First-principles data

TPSS predicts that Bi at the Sn position (Bi_Sn) in Mg7Sn (space group I4/mmm) (site fraction 1/9) (remark: doubtful: it includes the strain energy of another functional's geometry) has a ΔE_sub of 0.13 eV.
r2SCAN meta-GGA predicts that N substituting for S (site 1 of 2) in YCuS2 (space group P212121) (1 in 16) has a ΔE_sub of 2.44 eV.
PET-OMat-S (machine-learned potential) predicts that Bi at the Ta position (Bi_Ta) in wolframite-type ScTaO4 (site fraction 1/4) has a ΔE_sub of 7.69 eV.
r2SCAN meta-GGA gives Ni substituting for Rh (next to 5 Rh and 7 Ru) in Ru5Rh7 (space group P2/m) (1 in 14) a ΔE_sub of 0.31 eV.
r²SCAN+rVV10 predicts that Cl at the S position (Cl_S) (3-fold site) in Sb2S2Se (space group C2/m) (site fraction 1/12) (remark: doubtful: it includes the strain energy of another functional's geometry) has a ΔE_sub of 0.11 eV.
HSE06 hybrid DFT gives Bi at the Sn position (Bi_Sn) in BeAg2SnS4 (space group I-42m) (site fraction 1/4) (remark: doubtful: it includes the strain energy of another functional's geometry) a ΔE_sub of 1.65 eV.
r²SCAN+D3(BJ) predicts that As at the Se position (As_Se) (site 3 of 3) in Hf3Sn2S7Se3 (space group P3m1) (site fraction 1/9) has a ΔE_sub of 1.73 eV.
MACE-MPA-0 (machine-learned potential) predicts that Sb substituting for Sn in CuSn2 (space group Fm-3m) (1 in 16) has a ΔE_sub of 0.10 eV.
SevenNet-l3i5 (machine-learned potential) predicts that Ag at the Y position (Ag_Y) (8-fold site) in Y5Si3 (space group P63/mcm) (site fraction 1/30) has a ΔE_sub of 1.63 eV.
DFT (PBEsol) predicts that Mn at the Sc position (Mn_Sc) (next to 4 Ni, 1 Pd and 3 Zn) in Sc4PdNi2Zn (space group R-3m) (site fraction 1/16) has a ΔE_sub of 1.41 eV.
r²SCAN+rVV10 gives In at the vanadium position (In_V) (site 1 of 3) in HfV3O8 (space group Pmmm) (site fraction 1/9) (remark: doubtful: it includes the strain energy of another functional's geometry) a ΔE_sub of 2.86 eV.
DFT (PBEsol) gives Hf substituting for In (site 1 of 2) in InSb-IV (space group Cmcm) (1 in 12) a ΔE_sub of -0.18 eV.
r²SCAN+D3(BJ)-ATM gives Au at the K position (Au_K) in KLaO2 (space group P63/mmc) (site fraction 1/8) a ΔE_sub of 2.95 eV.
HSE06 hybrid DFT gives N at the O position (N_O) in cubic CdO2 (site fraction 1/16) (remark: doubtful: it includes the strain energy of another functional's geometry) a ΔE_sub of 2.81 eV.
HSE06 hybrid DFT gives Pt substituting for Nb (11-fold site) in Nb5Si3 (space group Fmmm) (1 in 20) (remark: doubtful) a ΔE_sub of 1.29 eV.
HSE06 hybrid DFT gives Si at the N position (Si_N) in Zr2N2Se (space group P63/mmc) (site fraction 1/16) (remark: doubtful: it includes the strain energy of another functional's geometry) a ΔE_sub of 6.80 eV.
optB88-vdW predicts that S substituting for O (next to 2 Ca, 1 La and 1 Nb) in Ca2LaNbO6 (space group R3) (1 in 18) (remark: doubtful: it includes the strain energy of another functional's geometry) has a ΔE_sub of 3.16 eV.
SevenNet-l3i5 (machine-learned potential) gives Rh at the Ru position (Rh_Ru) in WMoRu3Co3 (space group P-6m2) (site fraction 1/9) a ΔE_sub of -0.16 eV.
HSE06 hybrid DFT gives Ge at the Sb position (Ge_Sb) (8-fold site) in BaCaZnSb2 (space group Cmc21) (site fraction 1/12) (remark: doubtful: the run may have ended in a false, metastable or unconverged electronic or spin state) a ΔE_sub of 1.59 eV.
MACE-MPA-0 (machine-learned potential) gives O substituting for N (next to 2 Mg, 3 Nb and 1 Sc) in MgScNb2N4 (space group P2/m) (1 in 16) (remark: doubtful: the cells may differ in a second way, such as a distortion that only some of them made, so their differences needn't come from the stated change) a ΔE_sub of -2.54 eV.
DFT (PBEsol) gives Co substituting for Fe (next to 8 Fe) in Fe3Al (space group Fm-3m) (1 in 24) a ΔE_sub of 0.09 eV.
PET-OMat-S (machine-learned potential) predicts that Rh at the Mo position (Rh_Mo) in MoP2 (space group Cmc21) (site fraction 1/12) has a ΔE_sub of 0.95 eV.
BEEF-vdW predicts that Ti at the Y position (Ti_Y) in MgYCu2 (space group Fm-3m) (site fraction 1/8) (remark: doubtful: it includes the strain energy of another functional's geometry) has a ΔE_sub of 0.64 eV.
r²SCAN+rVV10 predicts that Al substituting for Mg in MgIn2GeN4 (space group I-42m) (1 in 5) (remark: doubtful) has a ΔE_sub of 0.07 eV.
r²SCAN+D3(BJ) predicts that Ga substituting for Ge in chalcopyrite ZnGeAs2 (space group I-42d) (1 in 10) (remark: doubtful) has a ΔE_sub of -0.30 eV.
r²SCAN+SOC predicts that Zr at the Mo position (Zr_Mo) in MoB (space group C2/c) (site fraction 1/14) has a ΔE_sub of -0.57 eV.
AM05 gives Ga at the Cd position (Ga_Cd) in H2Cd2SO6 (space group C2/c) (site fraction 1/8) (remark: doubtful: it includes the strain energy of another functional's geometry) a ΔE_sub of 0.62 eV.
MS-PBEl gives Ta at the Zr position (Ta_Zr) in Zr2CuAl5 (space group Pbam) (site fraction 1/8) (remark: doubtful: it includes the strain energy of another functional's geometry) a ΔE_sub of 1.13 eV.
r²SCAN+SOC gives Cd at the Mg position (Cd_Mg) (13-fold site) in Mg2Hf2Pt3 (space group R3m) (site fraction 1/8) (remark: doubtful: it includes the strain energy of another functional's geometry) a ΔE_sub of 0.81 eV.
HSE06+D3(BJ) predicts that Sb at the Te position (Sb_Te) in HfTaSe3Te (space group P3m1) (site fraction 1/4) (remark: doubtful: it includes the strain energy of another functional's geometry) has a ΔE_sub of 0.96 eV.
BLYP predicts that Bi substituting for Sc (next to 3 Ge, 10 Sc and 2 Te) in Sc10Ge3Te3 (space group P-62m) (1 in 20) (remark: doubtful: it includes the strain energy of another functional's geometry) has a ΔE_sub of 1.66 eV.
DFT-LDA predicts that Se at the S position (Se_S) (site 1 of 3) in Ge2Sb4S3Te5 (space group Cm) (site fraction 1/9) (remark: doubtful: it includes the strain energy of another functional's geometry) has a ΔE_sub of 0.23 eV.